Relaxed structures from a DFT study of Fe on Zn's site at the perfect screw dislocation in ZnSe (F-43m)

They can include metastable forms and reference structures, such as a clean host or a free molecule. Learned potentials proposed many of the starting structures, and made any amorphous part.

The defect in the dipole's cell (FeSe288Zn287, net moment 4 μB), relaxed in r2SCAN with forces of up to 0.17 eV/Å left:
576
Lattice="21.2817 -19.6264 2.0022 20.5827 19.6264 -2.0039 0 0 16.0278" pbc="T T T"
Zn 30.056 10.23 -0.953
Se 13.786 9.345 -0.821
Zn 13.805 6.888 -0.695
Zn 27.726 7.005 -0.701
Se 27.726 9.454 -0.732
Zn 16.103 10.16 -0.659
Se 16.097 12.612 -0.674
Se 20.756 9.393 -0.565
Zn 23.064 10.235 -0.586
Zn 18.404 13.447 -0.553
Zn 25.374 13.522 -0.626
Se 18.459 6.094 -0.52
Se 25.419 6.178 -0.522
Zn 20.763 6.94 -0.48
Se 23.061 12.69 -0.548
Se 18.384 15.898 -0.425
Zn 20.682 16.745 -0.375
Zn 18.487 3.641 -0.327
Zn 25.439 3.733 -0.318
Se 23.153 2.871 -0.249
Se 20.597 19.194 -0.109
Se 20.986 -0.426 0.085
Zn 16.351 0.347 0.067
Zn 23.276 0.431 0.109
Se 14.088 -0.51 0.165
Se 27.836 -0.378 0.194
Zn 21.042 -2.875 0.338
Se 5.659 2.919 0.307
Se 25.708 -3.644 0.435
Zn 35.899 3.582 0.432
Zn 14.108 -2.931 0.542
Zn 28.037 -2.851 0.549
Zn 7.93 3.796 0.584
Se 33.605 2.722 0.656
Se 7.962 6.224 0.715
Se 30.393 -6.939 0.806
Zn 11.803 -6.171 0.909
Se 11.801 -3.733 0.936
Zn 31.238 6.933 0.913
Zn 32.726 -6.17 1.04
Se 32.726 -3.73 0.994
Se 10.292 9.393 0.955
Se 31.226 9.388 1.012
Zn 10.309 6.938 1.059
Se 9.467 -6.941 1.161
Zn 12.621 10.176 1.155
Se 12.68 2.726 1.319
Se 14.967 6.053 1.343
Se 28.907 6.19 1.279
Zn 26.552 10.271 1.286
Zn 14.928 13.422 1.32
Zn 7.102 -2.856 1.426
Zn 35.03 -2.939 1.397
Se 17.272 9.349 1.36
Se 24.239 9.438 1.411
Zn 19.58 10.189 1.434
Se 26.554 12.725 1.354
Se 4.772 -3.645 1.534
Zn 14.982 3.585 1.531
Zn 28.9 3.75 1.475
Se 21.939 6.139 1.534
Zn 17.278 6.892 1.462
Zn 24.242 6.986 1.478
Se 19.577 12.644 1.45
Zn 21.883 13.485 1.467
Se 21.861 15.939 1.608
Se 35.018 -0.51 1.733
Se 19.677 2.832 1.708
Se 26.618 2.903 1.696
Zn 21.969 3.689 1.725
Se 6.89 -0.378 1.815
Zn 2.292 0.433 1.903
Zn 37.282 0.354 1.884
Se 17.524 -0.47 2.092
Se 24.478 -0.38 2.139
Zn 12.792 0.288 2.073
Zn 19.801 0.391 2.052
Zn 26.784 0.487 2.23
Zn 8.996 0.632 2.246
Se 20.018 -16.796 2.262
Zn 22.308 -15.935 2.255
Zn 4.483 3.742 2.323
Se 22.285 -13.487 2.44
Se 22.224 -3.679 2.358
Zn 17.571 -2.916 2.369
Zn 24.527 -2.831 2.409
Se 37.122 2.782 2.377
Zn 17.625 -12.735 2.506
Zn 24.585 -12.636 2.503
Zn 19.931 -9.433 2.533
Se 19.932 -6.98 2.512
Zn 22.238 -6.133 2.5
Se 15.278 -3.761 2.537
Se 15.317 -13.578 2.624
Se 17.624 -10.279 2.603
Se 24.587 -10.187 2.561
Se 26.9 -6.901 2.615
Zn 15.284 -6.204 2.636
Se 29.227 -3.632 2.61
Se 9.141 3.006 2.613
Zn 26.898 -9.351 2.687
Se 31.636 -0.442 2.728
Zn 12.973 -9.456 2.809
Zn 29.225 -6.089 2.77
Zn 32.386 3.63 2.787
Se 12.968 -7.008 2.883
Se 32.41 6.087 2.867
Zn 10.651 -2.853 2.967
Zn 31.572 -2.85 2.957
Se 33.892 -7 3.077
Se 11.477 6.088 3.111
Zn 30.055 10.233 3.05
Zn 8.3 -6.096 3.202
Se 10.78 -0.453 3.226
Zn 11.525 3.628 3.226
Se 13.786 9.344 3.188
Zn 13.805 6.888 3.313
Zn 27.72 7.015 3.285
Se 27.723 9.461 3.269
Zn 16.104 10.158 3.349
Se 16.099 12.61 3.334
Se 36.199 -3.758 3.414
Se 8.306 -3.632 3.371
Se 30.103 2.846 3.423
Se 20.756 9.393 3.442
Zn 23.064 10.235 3.42
Zn 25.374 13.522 3.38
Se 18.458 6.093 3.488
Se 25.415 6.18 3.479
Zn 20.763 6.939 3.526
Se 23.061 12.69 3.459
Zn 18.406 13.445 3.455
Zn 38.495 -2.919 3.591
Zn 3.582 -2.849 3.57
Se 16.192 2.782 3.589
Se 18.387 15.897 3.582
Zn 20.684 16.744 3.632
Se 23.145 2.874 3.749
Zn 18.486 3.64 3.677
Zn 25.432 3.733 3.672
Zn 33.738 0.272 3.771
Se 38.433 -0.474 3.873
Se 3.46 -0.397 3.874
Zn 40.712 0.389 3.924
Zn 5.717 0.497 3.868
Se 20.599 19.193 3.897
Se 20.972 -0.429 4.08
Zn 16.351 0.347 4.072
Zn 23.254 0.431 4.077
Se 23.483 -16.752 4.237
Se 14.087 -0.51 4.171
Se 28.05 -0.326 4.235
Zn 18.832 -15.985 4.298
Zn 21.041 -2.878 4.34
Se 5.659 2.919 4.314
Se 18.744 -3.727 4.382
Se 25.718 -3.634 4.438
Zn 35.912 3.583 4.434
Se 18.807 -13.533 4.488
Se 25.76 -13.442 4.507
Zn 21.11 -12.684 4.454
Se 21.107 -10.231 4.532
Se 23.416 -6.931 4.515
Zn 18.759 -6.177 4.513
Zn 14.108 -2.93 4.548
Zn 28.028 -2.778 4.545
Fe 30.413 0.524 4.492
Zn 16.454 -9.468 4.621
Zn 23.414 -9.384 4.558
Se 16.454 -7.018 4.629
Zn 25.728 -6.09 4.593
Se 33.618 2.708 4.643
Zn 7.93 3.797 4.592
Zn 14.153 -12.744 4.661
Zn 28.063 -12.604 4.7
Se 28.07 -10.16 4.711
Se 7.962 6.225 4.722
Se 14.139 -10.289 4.784
Se 30.392 -6.937 4.811
Zn 30.403 -9.393 4.924
Zn 11.803 -6.17 4.916
Se 11.801 -3.732 4.943
Zn 31.234 6.94 4.907
Zn 32.724 -6.168 5.049
Se 32.723 -3.722 4.997
Se 10.292 9.395 4.962
Se 31.225 9.394 5.018
Zn 10.309 6.939 5.067
Se 9.466 -6.939 5.167
Zn 12.62 10.178 5.162
Se 12.68 2.727 5.326
Se 28.898 6.207 5.265
Zn 26.552 10.271 5.291
Zn 14.93 13.421 5.326
Zn 7.103 -2.855 5.433
Zn 35.031 -2.941 5.413
Zn 28.883 3.771 5.355
Se 14.968 6.053 5.35
Se 17.273 9.348 5.369
Se 24.24 9.438 5.417
Zn 19.582 10.188 5.442
Se 26.554 12.725 5.36
Se 4.773 -3.645 5.541
Zn 14.983 3.585 5.538
Se 21.939 6.139 5.54
Zn 17.278 6.891 5.47
Zn 24.241 6.986 5.479
Se 19.578 12.643 5.458
Zn 21.884 13.484 5.474
Se 21.862 15.939 5.615
Se 34.982 -0.506 5.745
Se 19.675 2.832 5.714
Se 26.608 2.902 5.682
Zn 21.966 3.688 5.727
Se 6.891 -0.378 5.821
Zn 37.26 0.347 5.897
Zn 2.294 0.434 5.91
Se 17.523 -0.471 6.098
Se 24.422 -0.396 6.115
Zn 12.793 0.288 6.08
Zn 19.8 0.39 6.054
Zn 26.696 0.458 6.088
Se 20.018 -16.797 6.27
Zn 22.308 -15.936 6.262
Zn 8.997 0.632 6.252
Zn 4.483 3.743 6.331
Se 22.285 -13.488 6.447
Se 22.218 -3.685 6.365
Zn 17.57 -2.916 6.375
Zn 24.522 -2.846 6.406
Se 37.119 2.778 6.385
Zn 17.626 -12.735 6.513
Zn 24.585 -12.637 6.51
Zn 19.931 -9.436 6.539
Se 19.93 -6.982 6.518
Zn 22.235 -6.138 6.506
Se 15.277 -3.761 6.543
Se 15.318 -13.579 6.631
Se 17.624 -10.281 6.609
Se 24.587 -10.187 6.568
Se 26.899 -6.899 6.623
Zn 15.284 -6.204 6.642
Se 29.21 -3.634 6.606
Se 9.142 3.006 6.62
Zn 26.898 -9.351 6.694
Se 31.588 -0.395 6.671
Zn 32.455 3.645 6.738
Zn 12.973 -9.454 6.814
Zn 29.225 -6.097 6.777
Se 12.968 -7.007 6.889
Zn 31.53 -2.861 6.936
Se 32.406 6.096 6.866
Zn 10.651 -2.852 6.974
Se 33.892 -6.997 7.082
Se 11.477 6.089 7.117
Zn 30.054 10.233 7.057
Zn 8.3 -6.095 7.208
Se 10.78 -0.453 7.233
Zn 11.526 3.629 7.233
Se 13.787 9.346 7.194
Zn 13.805 6.889 7.32
Zn 27.716 7.013 7.284
Se 27.723 9.46 7.274
Se 16.098 12.612 7.341
Se 36.202 -3.759 7.421
Se 8.306 -3.632 7.378
Se 30.07 3.028 7.4
Zn 16.104 10.16 7.356
Zn 23.065 10.234 7.427
Zn 25.375 13.521 7.388
Se 18.46 6.093 7.495
Se 25.414 6.178 7.482
Zn 20.764 6.938 7.533
Se 20.757 9.392 7.45
Se 23.062 12.689 7.466
Zn 18.406 13.445 7.462
Zn 38.498 -2.919 7.597
Zn 3.583 -2.849 7.577
Se 16.193 2.782 7.596
Se 18.386 15.897 7.59
Zn 20.684 16.744 7.639
Zn 18.487 3.639 7.685
Zn 25.428 3.732 7.661
Zn 33.745 0.352 7.783
Zn 29.88 0.677 7.846
Se 23.142 2.874 7.754
Se 38.435 -0.475 7.874
Se 3.461 -0.397 7.88
Zn 40.713 0.389 7.928
Zn 5.718 0.497 7.875
Se 20.599 19.192 7.902
Se 20.967 -0.431 8.085
Zn 16.351 0.346 8.079
Zn 23.247 0.434 8.082
Se 23.483 -16.752 8.245
Se 14.088 -0.51 8.178
Se 27.808 -0.389 8.216
Zn 18.831 -15.988 8.306
Zn 21.038 -2.879 8.347
Se 5.66 2.919 8.321
Se 18.742 -3.728 8.388
Se 25.704 -3.646 8.449
Zn 35.912 3.586 8.44
Se 18.806 -13.537 8.495
Se 25.76 -13.441 8.514
Zn 21.108 -12.687 8.461
Se 21.105 -10.235 8.539
Se 23.41 -6.937 8.523
Zn 18.758 -6.178 8.52
Zn 16.455 -9.468 8.628
Zn 23.411 -9.39 8.565
Se 16.453 -7.018 8.635
Zn 25.72 -6.102 8.604
Zn 14.108 -2.931 8.555
Zn 28.034 -2.86 8.572
Se 33.604 2.731 8.641
Zn 7.93 3.797 8.598
Zn 14.154 -12.739 8.666
Zn 28.064 -12.602 8.707
Se 28.071 -10.158 8.718
Se 7.962 6.225 8.729
Se 14.139 -10.286 8.79
Se 30.394 -6.933 8.817
Zn 30.405 -9.39 8.931
Zn 11.803 -6.17 8.922
Se 11.801 -3.732 8.95
Zn 31.237 6.94 8.921
Zn 32.721 -6.141 9.044
Se 32.707 -3.691 8.984
Se 10.292 9.396 8.968
Se 31.226 9.394 9.025
Zn 10.31 6.94 9.073
Se 9.466 -6.938 9.174
Zn 12.619 10.187 9.164
Se 12.681 2.727 9.334
Se 28.891 6.233 9.28
Zn 26.553 10.27 9.298
Zn 14.925 13.431 9.329
Zn 7.103 -2.855 9.44
Zn 35.025 -2.917 9.404
Zn 28.848 3.811 9.433
Se 14.969 6.053 9.357
Se 17.273 9.348 9.375
Se 24.241 9.436 9.424
Zn 19.582 10.188 9.449
Se 26.555 12.724 9.368
Se 4.774 -3.646 9.548
Zn 14.984 3.585 9.546
Se 21.941 6.138 9.548
Zn 17.28 6.891 9.477
Zn 24.243 6.984 9.487
Se 19.578 12.643 9.465
Zn 21.884 13.484 9.482
Se 21.862 15.938 9.622
Se 34.985 -0.493 9.739
Se 19.677 2.831 9.722
Se 26.589 2.915 9.694
Zn 21.968 3.688 9.737
Se 6.893 -0.378 9.828
Zn 37.258 0.347 9.897
Zn 2.294 0.433 9.916
Se 17.522 -0.471 10.106
Se 24.39 -0.398 10.133
Zn 12.795 0.288 10.088
Zn 19.799 0.39 10.063
Zn 26.643 0.495 10.164
Se 20.017 -16.798 10.278
Zn 22.307 -15.937 10.27
Zn 8.999 0.632 10.259
Zn 4.483 3.742 10.338
Se 22.212 -3.688 10.372
Zn 17.569 -2.917 10.382
Zn 24.514 -2.85 10.42
Se 37.114 2.779 10.392
Se 22.285 -13.489 10.454
Zn 17.625 -12.736 10.52
Zn 24.585 -12.638 10.517
Zn 19.929 -9.437 10.547
Se 19.927 -6.984 10.525
Zn 22.232 -6.141 10.514
Se 15.315 -13.577 10.637
Se 17.622 -10.281 10.616
Se 24.587 -10.188 10.576
Se 26.9 -6.901 10.631
Zn 15.283 -6.204 10.649
Se 15.276 -3.762 10.55
Se 29.232 -3.636 10.624
Se 9.143 3.006 10.626
Zn 26.898 -9.353 10.701
Se 31.677 -0.429 10.693
Zn 12.974 -9.453 10.822
Zn 29.228 -6.099 10.787
Zn 32.436 3.634 10.771
Se 12.967 -7.006 10.896
Se 32.407 6.089 10.875
Zn 10.652 -2.852 10.982
Zn 31.568 -2.834 10.98
Se 33.888 -6.987 11.079
Se 11.477 6.089 11.124
Zn 30.057 10.233 11.067
Zn 8.301 -6.095 11.216
Se 10.783 -0.453 11.241
Zn 11.526 3.629 11.239
Se 13.785 9.348 11.196
Zn 13.804 6.891 11.324
Zn 27.714 7.024 11.309
Se 27.722 9.467 11.286
Se 16.096 12.615 11.343
Se 36.194 -3.749 11.417
Se 8.306 -3.632 11.386
Se 30.067 3.01 11.406
Zn 16.102 10.163 11.36
Zn 23.067 10.233 11.435
Zn 25.375 13.519 11.396
Se 18.461 6.092 11.503
Se 25.413 6.183 11.495
Zn 20.766 6.937 11.542
Se 20.758 9.391 11.458
Se 23.062 12.688 11.473
Zn 18.403 13.448 11.467
Zn 3.583 -2.85 11.585
Zn 38.491 -2.916 11.601
Se 16.196 2.782 11.605
Se 18.384 15.899 11.593
Zn 20.682 16.745 11.644
Zn 18.49 3.639 11.695
Zn 25.422 3.741 11.689
Zn 33.71 0.303 11.843
Zn 29.926 0.634 11.766
Se 23.141 2.874 11.767
Se 38.435 -0.471 11.875
Se 3.461 -0.398 11.887
Zn 40.713 0.39 11.932
Zn 5.718 0.496 11.882
Se 20.599 19.194 11.907
Se 20.958 -0.432 12.099
Zn 16.355 0.347 12.09
Zn 23.233 0.434 12.108
Se 14.091 -0.509 12.187
Se 27.827 -0.378 12.21
Se 23.483 -16.753 12.252
Zn 18.826 -15.988 12.313
Se 5.66 2.918 12.328
Se 18.74 -3.729 12.396
Zn 21.036 -2.881 12.357
Se 18.804 -13.536 12.502
Se 25.76 -13.442 12.522
Zn 21.108 -12.687 12.468
Se 21.104 -10.235 12.546
Se 23.41 -6.937 12.53
Zn 18.756 -6.179 12.527
Se 25.704 -3.646 12.456
Zn 35.906 3.584 12.451
Zn 16.454 -9.469 12.635
Zn 23.411 -9.39 12.572
Se 16.451 -7.019 12.643
Zn 25.721 -6.103 12.611
Zn 14.109 -2.93 12.563
Zn 28.03 -2.854 12.571
Zn 7.93 3.796 12.605
Zn 14.154 -12.741 12.676
Zn 28.063 -12.604 12.715
Se 28.07 -10.161 12.725
Se 33.605 2.723 12.659
Se 7.962 6.223 12.736
Se 14.138 -10.287 12.797
Se 30.395 -6.939 12.826
Zn 30.404 -9.394 12.939
Zn 11.804 -6.17 12.93
Zn 31.24 6.936 12.934
Se 11.802 -3.732 12.957
Se 32.721 -3.717 13.012
Se 10.292 9.393 12.976
Se 31.227 9.391 13.033
Zn 32.727 -6.158 13.058
Zn 10.309 6.938 13.08
Se 9.467 -6.938 13.182
Zn 12.621 10.178 13.173
Se 12.68 2.727 13.34
Se 28.896 6.221 13.29
Zn 26.554 10.269 13.314
Zn 14.928 13.425 13.337
Zn 7.102 -2.856 13.448
Zn 35.028 -2.924 13.416
Se 14.967 6.054 13.362
Se 17.271 9.35 13.38
Se 24.241 9.437 13.434
Se 26.555 12.723 13.377
Zn 28.865 3.793 13.452
Zn 17.278 6.893 13.482
Zn 24.244 6.985 13.503
Zn 19.58 10.19 13.454
Se 19.576 12.645 13.471
Zn 21.883 13.485 13.488
Se 4.773 -3.647 13.556
Zn 14.983 3.586 13.551
Se 21.942 6.137 13.558
Se 21.86 15.939 13.629
Se 19.681 2.831 13.733
Se 26.598 2.914 13.706
Se 35.003 -0.501 13.764
Se 6.89 -0.379 13.836
Zn 21.972 3.687 13.753
Zn 2.294 0.433 13.922
Zn 37.268 0.351 13.903
Se 17.528 -0.47 14.118
Se 24.405 -0.396 14.141
Zn 12.793 0.288 14.094
Zn 19.807 0.39 14.084
Zn 26.664 0.494 14.176
Se 20.015 -16.797 14.284
Zn 22.306 -15.937 14.276
Zn 8.996 0.631 14.267
Zn 4.483 3.742 14.344
Se 22.214 -3.686 14.38
Zn 17.571 -2.916 14.391
Zn 24.518 -2.848 14.43
Se 37.115 2.781 14.4
Se 22.284 -13.488 14.461
Zn 17.624 -12.735 14.527
Zn 24.585 -12.637 14.524
Se 19.928 -6.983 14.532
Zn 22.233 -6.139 14.521
Se 15.315 -13.577 14.645
Se 17.622 -10.281 14.623
Se 24.587 -10.187 14.583
Zn 19.929 -9.436 14.554
Se 26.901 -6.9 14.637
Se 15.278 -3.761 14.558
Se 29.234 -3.634 14.626
Se 9.142 3.005 14.634
Zn 26.898 -9.352 14.708
Zn 15.284 -6.204 14.657
Se 31.691 -0.442 14.744
Zn 12.974 -9.454 14.83
Zn 29.229 -6.095 14.792
Zn 32.448 3.624 14.782
Se 12.968 -7.007 14.903
Se 32.409 6.084 14.886
Zn 10.652 -2.853 14.989
Zn 31.573 -2.842 14.992
Se 33.892 -6.999 15.092
Se 11.477 6.088 15.131
Zn 8.301 -6.096 15.224
Se 10.781 -0.453 15.247
Zn 11.525 3.628 15.246
Se 36.201 -3.757 15.428
Se 8.306 -3.633 15.393
Se 30.081 3.001 15.427
Zn 38.495 -2.917 15.61
Zn 3.582 -2.849 15.591
Se 16.193 2.782 15.61
Zn 29.946 0.626 15.823
Se 38.441 -0.471 15.884
Se 3.458 -0.397 15.895
Zn 33.721 0.315 15.852
Zn 40.718 0.39 15.94
Zn 5.716 0.497 15.889
Se 23.483 -16.753 16.258
Zn 18.826 -15.987 16.32
Se 18.746 -3.726 16.404
Se 18.805 -13.535 16.509
Se 25.76 -13.442 16.528
Zn 21.108 -12.686 16.475
Se 23.411 -6.935 16.536
Zn 18.759 -6.176 16.535
Se 21.105 -10.234 16.553
Zn 16.455 -9.468 16.643
Zn 23.412 -9.388 16.579
Zn 25.721 -6.099 16.617
Zn 14.152 -12.742 16.684
Zn 28.063 -12.605 16.721
Se 28.069 -10.161 16.732
Se 16.454 -7.017 16.65
Se 14.139 -10.287 16.805
Zn 30.403 -9.393 16.945
